DFT-HSE06 predicts that the Al2 Ir1 Ti1 (100) surface (I-4m2, tetragonal) (5.8 Å thin film) has a work function Φ of 4.28 eV.
DFT-PBEsol gives the In3 Pd1 Ru2 Sc3 (10-10) surface (P-62m, hexagonal) (19.8 Å thin film) an E_surf of 1.46 J m⁻².
GAM gives Mn substituting for Co (site 1 of 2) in Ru7Co3 (P-6m2) (16.7% Mn) a mean density of states in a window of roughly ±0.4 eV centred on E_F of 1.010 states/eV per atom, a spin polarization near E_F of -10.32 % and a maximum spin magnetic moment on a single atom of 2.998 Bohr magnetons.
DFT-PBEsol predicts that D019 Ti3In (P63/mmc, hexagonal) has a mean density of states in a window of roughly ±0.2 eV centred on E_F of 0.941 states/eV per atom.
DFT-r2SCAN predicts that the Ta_Ga defect in wurtzite gallium phosphide (P63mc, hexagonal) (sublattice concentration 1/18) has a substitution energy of 2.04 eV.
B3PW91 gives InAl3N4 (Cmmm) a calculated width of the largest electronic gap close to E_F of 4.776 eV and a calculated E_LUMO − E_HOMO of 4.776 eV.
DFT-r2SCAN gives Ge substituting for As in Ag2AlAsS4 (P1) (1 in 4) a total magnetic moment per cell of 1 Bohr magnetons and a maximum spin magnetic moment on a single atom of 0.183 Bohr magnetons.
PBEsol+DMFT predicts that the Co1 P1 Te1 (100) surface (Pmn21, orthorhombic) (7.2 Å thin film) has a maximum long-time d-shell magnetic moment in the paramagnetic phase of 0.275 Bohr magnetons, a max. instantaneous d moment of 1.382 Bohr magnetons and a quasiparticle mass enhancement factor m*/m_b of 1.356.
r²SCAN+D3(BJ)-ATM predicts that Ca substituting for Lu in Lu2Sn2O7 (Fd-3m) (1 in 8) (remark: doubtful: it includes the strain energy of another functional's geometry) has a substitution energy of 3.77 eV.
DFT-r2SCAN gives the N1 Pd1 Ti2 (11-20) surface (R-3m, rhombohedral) (4.4 Å thin film) a calculated band gap of 0.00 eV.
DFT-PBEsol predicts that the P_C defect (site 4 of 5) in C5 Nb4 W2 (C2, monoclinic) (sublattice concentration 1/15) has a mean density of states in a window of roughly ±0.4 eV centred on E_F of 0.430 states/eV per atom.
DFT-r2SCAN gives the Cu1 Ga1 La1 (10-10) surface (P-62m, hexagonal) (18.2 Å thin film) an average nearest-neighbor distance of 2.784 Å, a film thickness (nucleus to nucleus) of 17.40 Å and a minimum distance between any two atoms of 2.624 Å.
When bulk Rh1 Ta1 (phase not stated) is measured, the band gap is 0 eV (a metal, no gap). DFT-HSE06 gives the Rh1 Ta1 (001) surface (P2/m, monoclinic) (4.5 Å thin film) a calculated band gap of 0.00 eV.
DFT-r2SCAN gives a (110) film of BeGeN2 (about 7 Å thick (on the ordered crystal's own axes), with Cd for the outermost Be) an IP of 4.18 eV.
DFT-HSE06 predicts that the Cd_Ga defect (site 2 of 2) in ordered In0.4Ga0.6Sb (F222, orthorhombic) (sublattice concentration 1/9) has a substitution energy of 0.78 eV.
BLYP gives the F_i^0 defect in Al1 In2 Sb3 (Pmmn, orthorhombic) (24 atoms per supercell) a mean density of states in a window of roughly ±0.4 eV centred on E_F of 0.371 states/eV per atom.
DFT (LDA) predicts that Ga1 V1 Zn2 (P4/mmm, tetragonal) has a volume of 13.0 Å³ per atom.
rev-vdW-DF2 gives the ordered Ga0.2Al0.8P0.4Sb0.6 (010) surface (Cm, monoclinic) (4.2 Å thin film) (remark: doubtful: it includes the strain energy of another functional's geometry) an E_surf of 0.63 J m⁻².
DFT-PBEsol predicts that Cs2 F6 Pb1 (P-3m1, trigonal) has a formation enthalpy of -2.45 eV per atom.
SG4 gives Au2 Ga4 Sc3 (C2/m, monoclinic) (remark: doubtful: it includes the strain energy of another functional's geometry) a formation enthalpy of -0.73 eV per atom.
rev-vdW-DF2 gives Ag2 Au5 Pd2 (C2/m, monoclinic) a mean density of states in a window of roughly ±0.2 eV centred on E_F of 0.332 states/eV per atom.
DFT-r2SCAN predicts that a neutral Fe-on-Rh antisite in Fe4Rh4Ni5 (P-1) (26-atom cell) has a mean outward relaxation of the nearest neighbours around the defect of -0.016 Å and a maximum host-atom displacement of 0.050 Å.
DFT-r2SCAN predicts that the Sn_Ti^0 defect in H1 Sn1 Ti3 (Pm-3m, cubic) (35 atoms per supercell) has a mean density of states in a window of roughly ±0.4 eV centred on E_F of 0.813 states/eV per atom.
DSH gives Br2 Cs2 I4 Th1 (I4/mmm, tetragonal) a calculated band gap of 5.26 eV.